Simulation summary

At the DFT (r2SCAN) level, CsK8Br (space group P3m1) shows a 300 K resistivity of 8-nm-wide square nanowires calculated with the r²SCAN functional of 20.5 μΩ-cm.
At the DFT (r2SCAN) level, tetragonal LaPd2PtB (lanthanum palladium platinum boride) (space group P4mm, no. 99) shows a 300 K resistivity of 8-nm-wide square nanowires calculated with the r²SCAN functional of 38.8 μΩ-cm.
According to DFT (r2SCAN), orthorhombic intermetallic ScGa2 (space group Imma, no. 74) has a 300 K resistivity of 8-nm-wide square nanowires calculated with the r²SCAN functional of 29.1 μΩ-cm.
At the DFT (r2SCAN) level, ScHfN2 (space group P4/mmm) shows a 300 K resistivity of 8-nm-wide square nanowires calculated with the r²SCAN functional of 18.9 μΩ-cm.
According to DFT (r2SCAN), tetragonal intermetallic TiNbBi2 (space group P4mm, no. 99) has a 300 K resistivity of 8-nm-wide square nanowires calculated with the r²SCAN functional of 24.8 μΩ-cm.
According to DFT (r2SCAN), Hf2CH2 (space group P-3m1) has a 300 K resistivity of 8-nm-wide square nanowires calculated with the r²SCAN functional of 31.0 μΩ-cm.
At the DFT (r2SCAN) level, Ni3Be5 (space group Im-3m) shows a 300 K resistivity of 8-nm-wide square nanowires calculated with the r²SCAN functional of 18.6 μΩ-cm.
At the DFT (r2SCAN) level, LiNiAl2 (space group Fm-3m) shows a 300 K resistivity of 8-nm-wide square nanowires calculated with the r²SCAN functional of 14.4 μΩ-cm.
According to DFT (r2SCAN), hexagonal Ta4CN3 (space group P-6m2, no. 187) has a 300 K resistivity of 8-nm-wide square nanowires calculated with the r²SCAN functional of 29.8 μΩ-cm.
At the DFT (r2SCAN) level, monoclinic Pt2MoO4 (platinum molybdenum oxide) (space group C2/c, no. 15) shows a 300 K resistivity of 8-nm-wide square nanowires calculated with the r²SCAN functional of 13.5 μΩ-cm.
According to DFT (r2SCAN), B20 PtGa has a 300 K resistivity of 8-nm-wide square nanowires calculated with the r²SCAN functional of 64.1 μΩ-cm.
At the DFT (r2SCAN) level, orthorhombic HfTiB4 (hafnium titanium boride) (space group Immm, no. 71) shows a 300 K resistivity of 8-nm-wide square nanowires calculated with the r²SCAN functional of 28.4 μΩ-cm.